Simulation summary

crystal; symmetry; system; lab value; method; remark; result
Ruddlesden–Popper Ti2Sr3O7; I4/mmm, No. 139; K substituting for Sr (K_Sr) (12-fold site), 1 in 6; -; HSE06; doubtful: it includes the strain energy of another functional's geometry; ΔE_sub 5.50 eV
ZnCuP2O7; C2, No. 5; neutral P monovacancy (V_P), 33-atom cell; -; r2SCAN+D4; -; "net spin magnetic moment per cell 6 Bohr magnetons; maximum spin magnetic moment on a single atom 1.406 Bohr magnetons"
PtRh2Y5; Fmmm, No. 69; neutral Y antisite on the Rh site (Y_Rh), 32-atom cell; -; r2SCAN; -; mean density of states in a window of roughly ±0.4 eV centred on EF 0.916 states/eV per atom
CuSr2O2ClBr; I4mm, No. 107; -; -; PBEsol; -; "mean density of states in a window of roughly ±0.2 eV centred on EF 0.124 states/eV per atom; Hill shear modulus 31.71 GPa; Young's modulus (Voigt–Reuss–Hill average) 77.68 GPa; second-order elastic constant C11 143.3 GPa; second-order elastic constant C12 61.67 GPa; second-order elastic constant C13 25.82 GPa"
AgPd2V; P4/mmm, No. 123; Pt substituting for Pd (Pt_Pd), 1 in 16; -; HSE06; -; mean density of states in a window of roughly ±0.4 eV centred on EF 0.621 states/eV per atom
GaAlTe5; I-4, No. 82; -; -; PBEsol; -; "hole effective mass (harmonic mean over directions) 0.381 m_0; Hill shear modulus 19.66 GPa; Young's modulus (Voigt–Reuss–Hill average) 45.67 GPa; maximum zone-centre phonon frequency ω_max of the modelled cell 314.6 1/cm; energy relative to the composition-weighted average of Ga2Te5 and Al2Te5 in their I4/m forms 0.957 meV/atom; ν (Hill average) 0.161"
AlNaP2S6; Fdd2, No. 43; -; -; HSE06; -; "calculated largest eigenvalue gap in the neighborhood of the Fermi level 3.707 eV; calculated ε(lowest unoccupied) − ε(highest occupied) 3.707 eV"
ScVP2O8; C2/m; neutral O vacancy (site 2 of 3), 36-atom cell; -; r2SCAN+D3(BJ); -; "net spin magnetic moment per cell 6 Bohr magnetons; maximum spin magnetic moment on a single atom 1.623 Bohr magnetons"
Mg2Y3Au3In; Cm; Hg substituting for Au (next to 2 In, 4 Mg and 3 Y), 1 in 9; -; SOGGA; doubtful: it includes the strain energy of another functional's geometry; ΔE_sub 0.59 eV
BiCdKCl6; P312, No. 149; neutral F interstitial defect (F_i), 27-atom cell; -; HSE06; -; "calculated largest eigenvalue gap in the neighborhood of the Fermi level 2.665 eV; calculated ε(lowest unoccupied) − ε(highest occupied) 2.253 eV; net spin magnetic moment per cell 1 Bohr magnetons; maximum spin magnetic moment on a single atom 0.450 Bohr magnetons"
CuNb2O6; P-1; -; CuNb2O6 (phase not stated): band gap 1.9 eV (powder, p-type, solution combustion synthesis, calcined at 600 C); HSE06; not the ground state; "calculated largest eigenvalue gap in the neighborhood of the Fermi level 3.400 eV; calculated ε(lowest unoccupied) − ε(highest occupied) 3.400 eV; maximum spin magnetic moment on a single atom 0.774 Bohr magnetons"
TaW6Mo; Cmmm; neutral W vacancy (site 2 of 3), 32-atom cell; -; LDA; -; mean density of states in a window of roughly ±0.4 eV centred on EF 0.497 states/eV per atom
MgZrN2; I41/amd; (110) surface, 14.1 Å film; -; r2SCAN; -; E_surf 2.75 J m-2
cubic BAs; F-43m, No. 216; Au substituting for B (Au_B), 1 in 27; -; vdW-DF-cx; -; "net spin magnetic moment per cell 0.079 Bohr magnetons; maximum spin magnetic moment on a single atom 0.015 Bohr magnetons"
SnPt4Se10; P-3m1; neutral Se vacancy (site 4 of 5), 45-atom cell; -; r2SCAN+D3(BJ); -; "average outward movement of the atoms coordinating the defect site -0.015 angstrom; largest displacement of a host atom 0.108 angstrom"
Zn5Zr4Ca(110); P4/mmm, No. 123; 7.1 Å film; -; r2SCAN; -; "mean nearest-neighbour distance 2.839 angstrom; distance between the top and bottom atomic planes of the slab 5.593 angstrom; minimum atomic pair distance r_min 2.737 angstrom"
Nb2Hf2CN2(100); Imm2, No. 44; 8.8 Å film; -; HSE06; -; calculated bandgap 0.00 eV
CaIn2Te4; I422; -; -; r2SCAN; -; average volume per atom 34.7 Å3/atom
Zr3Ta2Ti3Si8; Pm; neutral Zr vacancy (site 2 of 3), 32-atom cell, from the pure elements; -; PBEsol; -; ΔEf 3.46 eV
GaInAs2; Cmmm, No. 65; -; -; LDA; -; average volume per atom 26.1 Å3/atom
MoB(100); I4_1/amd, No. 141; 6.2 Å film; -; SevenNet-l3i5 (machine-learned potential); -; E_surf 2.96 J m-2
MoZrO5; C2/c, No. 15; N substituting for O (N_O) (site 2 of 3), 5% N; -; SCAN0; -; "calculated ε(lowest unoccupied) − ε(highest occupied) 3.818 eV; net spin magnetic moment per cell 1 Bohr magnetons; maximum spin magnetic moment on a single atom 0.716 Bohr magnetons"
BiPdMg2; P4/mmm, No. 123; -; -; r2SCAN; -; enthalpy of formation -0.38 eV atom⁻¹
V(001); Im-3m, No. 229; 10.4 Å film; V (bcc, Im-3m): mean surface energy 2.5 J/m²; PBEsol; -; E_surf 2.73 J m-2
AgNiCo2(100); I4/mmm, No. 139; 3.6 Å film; -; PET-OMat-S (machine-learned potential); -; E_surf 1.36 J m-2
Pt3CaB; Pm, No. 6; neutral B antisite on the Pt site (B_Pt) (12-fold site), 30-atom cell; -; PBEsol; -; mean density of states in a window of roughly ±0.4 eV centred on EF 0.316 states/eV per atom
MnMg2Cl6; -; S substituting for Cl (S_Cl) (next to 1 Mg and 2 Mn) in a sheet, 1 in 18; -; PBEsol; doubtful; ionization potential 5.73 eV
half-Heusler SnCoTa(110); -; 8.3 Å film; -; PBEsol; -; E_surf 2.45 J m-2
Ga4InP5(11-20); R3m, No. 160; 7.8 Å film; -; LDA; -; ionization potential 5.50 eV
CdHgS2; I-42d; (110) surface, 8.3 Å film; -; HSE06; -; "mean nearest-neighbour distance 2.482 angstrom; distance between the top and bottom atomic planes of the slab 6.656 angstrom; minimum atomic pair distance r_min 2.458 angstrom"
GaIn2P3; P-4m2, No. 115; -; -; HSE06; -; "calculated largest eigenvalue gap in the neighborhood of the Fermi level 1.654 eV; calculated ε(lowest unoccupied) − ε(highest occupied) 1.654 eV"
scheelite-type ScVO4; I41/a; (001) surface, 5.3 Å film; -; PBEsol; -; E_vac − E_CBM 4.89 eV